First-principles data

HSE06 gives Sr3MnFeO7 (I4mm, #107) (remark: doubtful) a spin polarization near EF of 99.92 %.
optB88-vdW predicts that an Ag atom occupying an Au lattice site (Ag_Au) in Ca4AuBi3 (P4/mmm, #123) (1 of 4 replaced) (remark: doubtful: it includes the strain energy of another functional's geometry) has a substitution energy of 0.93 eV.